Compound; Symmetry; Case; Functional; Remark; Result
rutile germanium dioxide; No. 136; Co_Ge, in its lowest form at each charge; HSE06; "the supercell may bias an open shell's anisotropy; not checked against measurements"; "thermodynamic transition level ε(-1/-2) relative to the valence band maximum at a hydrostatic volumetric strain of -1.5% 3.326 eV; thermodynamic transition level ε(-1/-2) relative to the valence band maximum at a hydrostatic volumetric strain of +1.5% 2.961 eV; defect level E(-1/-2) − E_v, (001) biaxial strain of -2% 3.460 eV; defect level E(-1/-2) − E_v, (001) biaxial strain of +2% 2.874 eV; Fermi level above E_V at which the stable charge state changes between -1 and -2, at -1% strain under uniaxial stress along [100] 3.187 eV; Fermi level above E_V at which the stable charge state changes between -1 and -2, at +1% strain under uniaxial stress along [100] 3.105 eV"
4H-silicon carbide; -; Fᵢ–As_Si pair, in its lowest form at each charge; HSE06; "the pair may not be bound; not checked against measurements"; "thermodynamic transition level ε(+2/0) relative to the valence band maximum at a hydrostatic volumetric strain of -1.5% 0.492 eV; thermodynamic transition level ε(+2/0) relative to the valence band maximum at a hydrostatic volumetric strain of +1.5% 0.527 eV; defect level E(+2/0) − E_v, (001) biaxial strain of -2% 0.574 eV; defect level E(+2/0) − E_v, (001) biaxial strain of +2% 0.277 eV; CTL (+2/0) from the valence band edge at -1% strain, [100] uniaxial loading, most favourable orientation 0.467 eV; CTL (+2/0) from the valence band edge at +1% strain, [100] uniaxial loading, most favourable orientation 0.445 eV"
wurtzite aluminum nitride; No. 186; Si_Al–Si_Al pair, in its lowest form at each charge; HSE06; "the pair may not be bound; not checked against measurements"; "thermodynamic transition level ε(+2/0) relative to the valence band maximum at a hydrostatic volumetric strain of -1.5% 4.895 eV; thermodynamic transition level ε(+2/0) relative to the valence band maximum at a hydrostatic volumetric strain of +1.5% 4.760 eV; defect level E(+2/0) − E_v, (001) biaxial strain of -2% 5.074 eV; defect level E(+2/0) − E_v, (001) biaxial strain of +2% 4.541 eV; CTL (+2/0) from the valence band edge at -1% strain, [100] uniaxial loading, most favourable orientation 4.855 eV; CTL (+2/0) from the valence band edge at +1% strain, [100] uniaxial loading, most favourable orientation 4.765 eV"
beta-gallium oxide; No. 12; Oᵢ, in its lowest form at each charge; HSE06; not checked against measurements; "thermodynamic transition level ε(0/-2) relative to the valence band maximum at a hydrostatic volumetric strain of -1.5% 3.309 eV; thermodynamic transition level ε(0/-2) relative to the valence band maximum at a hydrostatic volumetric strain of +1.5% 3.291 eV; Fermi level above E_V at which the stable charge state changes between 0 and -2, at -1% strain under uniaxial stress along [100] 3.253 eV; Fermi level above E_V at which the stable charge state changes between 0 and -2, at +1% strain under uniaxial stress along [100] 3.348 eV"
zinc-blende SiGe; -; Cd_Si, an ordered alloy, in its lowest form at each charge; HSE06; "the spin is unsure; not checked against measurements"; "thermodynamic transition level ε(0/-1) relative to the valence band maximum at a hydrostatic volumetric strain of -1.5% 0.293 eV; thermodynamic transition level ε(0/-1) relative to the valence band maximum at a hydrostatic volumetric strain of +1.5% 0.296 eV; (0/-1) transition level above the valence band maximum under -2% biaxial (001) in-plane strain, for the lowest-energy orientation 0.259 eV; (0/-1) transition level above the valence band maximum under +2% biaxial (001) in-plane strain, for the lowest-energy orientation 0.124 eV; CTL (0/-1) from the valence band edge at -1% strain, [110] uniaxial loading, most favourable orientation 0.209 eV; CTL (0/-1) from the valence band edge at +1% strain, [110] uniaxial loading, most favourable orientation 0.279 eV"
bixbyite In2O3; Ia-3; Se on O's site, in its lowest form at each charge; HSE06; not checked against measurements; "thermodynamic transition level ε(+2/0) relative to the valence band maximum at a hydrostatic volumetric strain of -1.5% 1.689 eV; thermodynamic transition level ε(+2/0) relative to the valence band maximum at a hydrostatic volumetric strain of +1.5% 1.692 eV; (+2/0) transition level above the valence band maximum under -2% biaxial (001) in-plane strain, for the lowest-energy orientation 1.757 eV; (+2/0) transition level above the valence band maximum under +2% biaxial (001) in-plane strain, for the lowest-energy orientation 1.715 eV; CTL (+2/0) from the valence band edge at -1% strain, [110] uniaxial loading, most favourable orientation 1.697 eV; CTL (+2/0) from the valence band edge at +1% strain, [110] uniaxial loading, most favourable orientation 1.682 eV"
wurtzite gallium nitride; -; Nᵢ–B_Ga pair, in its lowest form at each charge; HSE06; not checked against measurements; "thermodynamic transition level ε(0/-1) relative to the valence band maximum at a hydrostatic volumetric strain of -1.5% 2.489 eV; thermodynamic transition level ε(0/-1) relative to the valence band maximum at a hydrostatic volumetric strain of +1.5% 2.467 eV; defect level E(0/-1) − E_v, (001) biaxial strain of -2% 2.446 eV; defect level E(0/-1) − E_v, (001) biaxial strain of +2% 2.342 eV; CTL (0/-1) from the valence band edge at -1% strain, [100] uniaxial loading, most favourable orientation 2.426 eV; CTL (0/-1) from the valence band edge at +1% strain, [100] uniaxial loading, most favourable orientation 2.437 eV"
cubic yttrium oxide; -; Hᵢ–Hᵢ pair, in its lowest form at each charge; HSE06; "the pair may not be bound; not checked against measurements"; "thermodynamic transition level ε(+2/0) relative to the valence band maximum at a hydrostatic volumetric strain of -1.5% 3.155 eV; thermodynamic transition level ε(+2/0) relative to the valence band maximum at a hydrostatic volumetric strain of +1.5% 3.164 eV; (+2/0) transition level above the valence band maximum under -2% biaxial (001) in-plane strain, for the lowest-energy orientation 3.118 eV; (+2/0) transition level above the valence band maximum under +2% biaxial (001) in-plane strain, for the lowest-energy orientation 3.147 eV; CTL (+2/0) from the valence band edge at -1% strain, [110] uniaxial loading, most favourable orientation 3.150 eV; CTL (+2/0) from the valence band edge at +1% strain, [110] uniaxial loading, most favourable orientation 3.158 eV"
diamond cubic silicon; No. 227; S_Si, in its lowest form at each charge; HSE06; -; "thermodynamic transition level ε(+2/+1) relative to the valence band maximum at a hydrostatic volumetric strain of -1.5% 0.515 eV; thermodynamic transition level ε(+2/+1) relative to the valence band maximum at a hydrostatic volumetric strain of +1.5% 0.521 eV; defect level E(+2/+1) − E_v, (001) biaxial strain of -2% 0.396 eV; defect level E(+2/+1) − E_v, (001) biaxial strain of +2% 0.335 eV; Fermi level above E_V at which the stable charge state changes between +2 and +1, at -1% strain under uniaxial stress along [110] 0.436 eV; Fermi level above E_V at which the stable charge state changes between +2 and +1, at +1% strain under uniaxial stress along [110] 0.470 eV"
β-silicon nitride; -; Pt_Si, in its lowest form at each charge; HSE06; "the supercell may bias an open shell's anisotropy; not checked against measurements"; "thermodynamic transition level ε(+1/0) relative to the valence band maximum at a hydrostatic volumetric strain of -1.5% 0.827 eV; thermodynamic transition level ε(+1/0) relative to the valence band maximum at a hydrostatic volumetric strain of +1.5% 0.831 eV; defect level E(+1/0) − E_v, (001) biaxial strain of -2% 0.873 eV; defect level E(+1/0) − E_v, (001) biaxial strain of +2% 0.788 eV; CTL (+1/0) from the valence band edge at -1% strain, [100] uniaxial loading, most favourable orientation 0.813 eV; CTL (+1/0) from the valence band edge at +1% strain, [100] uniaxial loading, most favourable orientation 0.766 eV"
monoclinic ZrO2; P21/c; Re on Zr's site, in its lowest form at each charge; HSE06; "the supercell may bias an open shell's anisotropy; not checked against measurements"; "thermodynamic transition level ε(+2/+1) relative to the valence band maximum at a hydrostatic volumetric strain of -1.5% 2.004 eV; thermodynamic transition level ε(+2/+1) relative to the valence band maximum at a hydrostatic volumetric strain of +1.5% 2.036 eV; defect level E(+2/+1) − E_v, (001) biaxial strain of -2% 2.173 eV; defect level E(+2/+1) − E_v, (001) biaxial strain of +2% 1.951 eV; Fermi level above E_V at which the stable charge state changes between +2 and +1, at -1% strain under uniaxial stress along [100] 2.047 eV; Fermi level above E_V at which the stable charge state changes between +2 and +1, at +1% strain under uniaxial stress along [100] 1.973 eV"
quartz (silica); No. 154; V_O–P_Si pair, in its lowest form at each charge; HSE06; "the supercell may bias an open shell's anisotropy; its two charges lie on unlike sites or axes; not checked against measurements"; "thermodynamic transition level ε(+1/0) relative to the valence band maximum at a hydrostatic volumetric strain of -1.5% 5.477 eV; thermodynamic transition level ε(+1/0) relative to the valence band maximum at a hydrostatic volumetric strain of +1.5% 5.343 eV; defect level E(+1/0) − E_v, (001) biaxial strain of -2% 5.490 eV; CTL (+1/0) from the valence band edge at -1% strain, [100] uniaxial loading, most favourable orientation 5.461 eV; CTL (+1/0) from the valence band edge at +1% strain, [100] uniaxial loading, most favourable orientation 5.394 eV"
zircon (ZrSiO₄); -; V_Si, in its lowest form at each charge; HSE06; "the same atoms are lower as another defect; a doubtful state; the supercell may bias an open shell's anisotropy; not checked against measurements"; "thermodynamic transition level ε(0/-1) relative to the valence band maximum at a hydrostatic volumetric strain of -1.5% 2.274 eV; thermodynamic transition level ε(0/-1) relative to the valence band maximum at a hydrostatic volumetric strain of +1.5% 2.284 eV; defect level E(0/-1) − E_v, (001) biaxial strain of -2% 2.290 eV; defect level E(0/-1) − E_v, (001) biaxial strain of +2% 2.276 eV; CTL (0/-1) from the valence band edge at -1% strain, [100] uniaxial loading, most favourable orientation 2.286 eV; CTL (0/-1) from the valence band edge at +1% strain, [100] uniaxial loading, most favourable orientation 2.279 eV"
B3 aluminum arsenide; -; V_As, in its lowest form at each charge; HSE06; not checked against measurements; "thermodynamic transition level ε(+3/+1) relative to the valence band maximum at a hydrostatic volumetric strain of -1.5% 0.224 eV; thermodynamic transition level ε(+3/+1) relative to the valence band maximum at a hydrostatic volumetric strain of +1.5% 0.445 eV; (+3/+1) transition level above the valence band maximum under -2% biaxial (001) in-plane strain, for the lowest-energy orientation 0.111 eV; (+3/+1) transition level above the valence band maximum under +2% biaxial (001) in-plane strain, for the lowest-energy orientation 0.368 eV; CTL (+3/+1) from the valence band edge at +1% strain, [110] uniaxial loading, most favourable orientation 0.343 eV"
hexagonal La2O3; P-3m1; Fe on La's site, in its lowest form at each charge; HSE06; "the supercell may bias an open shell's anisotropy; not checked against measurements"; "thermodynamic transition level ε(+2/+1) relative to the valence band maximum at a hydrostatic volumetric strain of -1.5% 0.642 eV; thermodynamic transition level ε(+2/+1) relative to the valence band maximum at a hydrostatic volumetric strain of +1.5% 0.663 eV; defect level E(+2/+1) − E_v, (001) biaxial strain of +2% 0.584 eV; CTL (+2/+1) from the valence band edge at -1% strain, [100] uniaxial loading, most favourable orientation 0.636 eV; CTL (+2/+1) from the valence band edge at +1% strain, [100] uniaxial loading, most favourable orientation 0.622 eV"
zinc-blende gallium phosphide; -; Co_Ga, in its lowest form at each charge; HSE06; not checked against measurements; "thermodynamic transition level ε(0/-1) relative to the valence band maximum at a hydrostatic volumetric strain of -1.5% 0.117 eV; thermodynamic transition level ε(0/-1) relative to the valence band maximum at a hydrostatic volumetric strain of +1.5% 0.105 eV; (0/-1) transition level above the valence band maximum under -2% biaxial (001) in-plane strain, for the lowest-energy orientation 0.116 eV; (0/-1) transition level above the valence band maximum under +2% biaxial (001) in-plane strain, for the lowest-energy orientation 0.065 eV; CTL (0/-1) from the valence band edge at -1% strain, [110] uniaxial loading, most favourable orientation 0.104 eV; CTL (0/-1) from the valence band edge at +1% strain, [110] uniaxial loading, most favourable orientation 0.097 eV"
monoclinic hafnium oxide; No. 14; V_O, in its lowest form at each charge; HSE06; "the supercell may bias an open shell's anisotropy; its two charges lie on unlike sites or axes; not checked against measurements"; "thermodynamic transition level ε(+1/0) relative to the valence band maximum at a hydrostatic volumetric strain of -1.5% 4.032 eV; thermodynamic transition level ε(+1/0) relative to the valence band maximum at a hydrostatic volumetric strain of +1.5% 4.025 eV; defect level E(+1/0) − E_v, (001) biaxial strain of -2% 4.129 eV; defect level E(+1/0) − E_v, (001) biaxial strain of +2% 3.971 eV; Fermi level above E_V at which the stable charge state changes between +1 and 0, at -1% strain under uniaxial stress along [100] 4.058 eV; Fermi level above E_V at which the stable charge state changes between +1 and 0, at +1% strain under uniaxial stress along [100] 3.994 eV"
C; Fd-3m; Al on C's site next to a vacancy of C, in its lowest form at each charge; HSE06; -; "thermodynamic transition level ε(-1/-2) relative to the valence band maximum at a hydrostatic volumetric strain of -1.5% 2.879 eV; thermodynamic transition level ε(-1/-2) relative to the valence band maximum at a hydrostatic volumetric strain of +1.5% 2.860 eV; (-1/-2) transition level above the valence band maximum under -2% biaxial (001) in-plane strain, for the lowest-energy orientation 2.653 eV; (-1/-2) transition level above the valence band maximum under +2% biaxial (001) in-plane strain, for the lowest-energy orientation 2.528 eV; CTL (-1/-2) from the valence band edge at -1% strain, [110] uniaxial loading, most favourable orientation 2.809 eV; CTL (-1/-2) from the valence band edge at +1% strain, [110] uniaxial loading, most favourable orientation 2.754 eV"
periclase (magnesium oxide); -; V_O, in its lowest form at each charge; HSE06; "the supercell may bias an open shell's anisotropy; not checked against measurements"; "thermodynamic transition level ε(+2/+1) relative to the valence band maximum at a hydrostatic volumetric strain of -1.5% 2.517 eV; thermodynamic transition level ε(+2/+1) relative to the valence band maximum at a hydrostatic volumetric strain of +1.5% 2.628 eV; defect level E(+2/+1) − E_v, (001) biaxial strain of -2% 2.420 eV; defect level E(+2/+1) − E_v, (001) biaxial strain of +2% 2.647 eV; Fermi level above E_V at which the stable charge state changes between +2 and +1, at -1% strain under uniaxial stress along [110] 2.518 eV; Fermi level above E_V at which the stable charge state changes between +2 and +1, at +1% strain under uniaxial stress along [110] 2.553 eV"
α-Al2O3; R-3c; Ge on Al's site next to a vacancy of O, in its lowest form at each charge; HSE06; "the supercell may bias an open shell's anisotropy; not checked against measurements"; "thermodynamic transition level ε(+1/0) relative to the valence band maximum at a hydrostatic volumetric strain of -1.5% 5.838 eV; thermodynamic transition level ε(+1/0) relative to the valence band maximum at a hydrostatic volumetric strain of +1.5% 5.641 eV; defect level E(+1/0) − E_v, (001) biaxial strain of -2% 5.797 eV; defect level E(+1/0) − E_v, (001) biaxial strain of +2% 5.365 eV; CTL (+1/0) from the valence band edge at -1% strain, [100] uniaxial loading, most favourable orientation 5.766 eV; CTL (+1/0) from the valence band edge at +1% strain, [100] uniaxial loading, most favourable orientation 5.700 eV"
zircon-type hafnium silicate; -; Si_Hf, in its lowest form at each charge; HSE06; "the supercell may bias an open shell's anisotropy; not checked against measurements"; "thermodynamic transition level ε(-1/-2) relative to the valence band maximum at a hydrostatic volumetric strain of -1.5% 5.552 eV; thermodynamic transition level ε(-1/-2) relative to the valence band maximum at a hydrostatic volumetric strain of +1.5% 5.210 eV; CTL (-1/-2) from the valence band edge at -1% strain, [100] uniaxial loading, most favourable orientation 5.484 eV; CTL (-1/-2) from the valence band edge at +1% strain, [100] uniaxial loading, most favourable orientation 5.322 eV"
wurtzite zinc oxide; No. 186; Mn_Zn, in its lowest form at each charge; HSE06; not checked against measurements; "thermodynamic transition level ε(+2/+1) relative to the valence band maximum at a hydrostatic volumetric strain of -1.5% 0.145 eV; thermodynamic transition level ε(+2/+1) relative to the valence band maximum at a hydrostatic volumetric strain of +1.5% 0.241 eV; defect level E(+2/+1) − E_v, (001) biaxial strain of -2% 0.045 eV; defect level E(+2/+1) − E_v, (001) biaxial strain of +2% 0.274 eV; CTL (+2/+1) from the valence band edge at -1% strain, [100] uniaxial loading, most favourable orientation 0.164 eV; CTL (+2/+1) from the valence band edge at +1% strain, [100] uniaxial loading, most favourable orientation 0.195 eV"
diamond-cubic germanium; -; O_Ge, in its lowest form at each charge; HSE06; -; "thermodynamic transition level ε(-1/-2) relative to the valence band maximum at a hydrostatic volumetric strain of -1.5% 0.609 eV; thermodynamic transition level ε(-1/-2) relative to the valence band maximum at a hydrostatic volumetric strain of +1.5% 0.569 eV; (-1/-2) transition level above the valence band maximum under -2% biaxial (001) in-plane strain, for the lowest-energy orientation 0.605 eV; (-1/-2) transition level above the valence band maximum under +2% biaxial (001) in-plane strain, for the lowest-energy orientation 0.395 eV; CTL (-1/-2) from the valence band edge at -1% strain, [110] uniaxial loading, most favourable orientation 0.508 eV; CTL (-1/-2) from the valence band edge at +1% strain, [110] uniaxial loading, most favourable orientation 0.546 eV"
wurtzite beryllium oxide; No. 186; Hᵢ, in its lowest form at each charge; HSE06; not checked against measurements; "thermodynamic transition level ε(+1/-1) relative to the valence band maximum at a hydrostatic volumetric strain of -1.5% 5.530 eV; thermodynamic transition level ε(+1/-1) relative to the valence band maximum at a hydrostatic volumetric strain of +1.5% 5.486 eV; defect level E(+1/-1) − E_v, (001) biaxial strain of -2% 5.522 eV; defect level E(+1/-1) − E_v, (001) biaxial strain of +2% 5.364 eV; Fermi level above E_V at which the stable charge state changes between +1 and -1, at -1% strain under uniaxial stress along [100] 5.517 eV; Fermi level above E_V at which the stable charge state changes between +1 and -1, at +1% strain under uniaxial stress along [100] 5.480 eV"